First-principles data

Mg3ZnSi2O8 in P-3m1 by rigid-ion Morse (force field) => second-order elastic constant C44 68.18 GPa, VRH Poisson's ratio 0.318, longitudinal sound velocity vl (polycrystalline) 7.001 km/s, shear sound speed (polycrystalline) 3.620 km/s, ΘD (elastic) 548.0 K
AlBAs2 in R3m, -2% uniaxial strain along [1-100] by HSE06 hybrid DFT => calculated direct band gap 1.357 eV, strain energy 3.825 meV per atom, tension-positive uniaxial stress -3.378 GPa
Ag3VTe4 in P-43m by r2SCAN meta-GGA => cell volume per atom 33 A^3/atom
Ga3BN2P2 in No. 115 by DFT-LDA => E_form -0.4 eV atom⁻¹
RbScTe2 in No. 194 by MS2 => E_form -1.3 eV atom⁻¹
half-Heusler ZrCoAs, (001)-plane biaxial strain: +2.4% by DFT (PBEsol) => lowest q = 0 optical phonon frequency ν_opt (minus sign if imaginary) 198.3 cm⁻¹, average lattice thermal conductivity at 300 K 17.79 W/(m·K), 300 K lattice thermal conductivity (LTC) transverse to the c axis 16.88 W/(m·K), c-axis κ_lat at 300 K 19.60 W/(m·K), isotropic average of the lattice thermal conductivity tensor at 300 K in the absence of isotopic disorder 18.33 W/(m·K)
CoGa2 in No. 123 by rev-vdW-DF2 => cell volume per atom 15 A^3/atom
La2AuAg3 in Pmm2 by BLYP => density of states N(E) averaged over approximately EF ± 0.2 eV 0.882 states/eV per atom